Calculated properties

Calculations on a strontium atom occupying a hafnium lattice site neighboring a missing oxygen atom (SrHf–VO) in monoclinic HfO₂ (space group P2₁/c) (-1 charge state, spin-1/2, at the O site with 3 Hf neighbors at an average distance of 2.08 Å, near-C1 symmetry) with DD-PBE0 on HSE06 geometries yield an integrated spin density summed over all Hf sites of 0.52 electrons, an integrated spin density summed over all O sites of 0.31 electrons and an integrated spin density summed over all Sr sites of 0.16 electrons.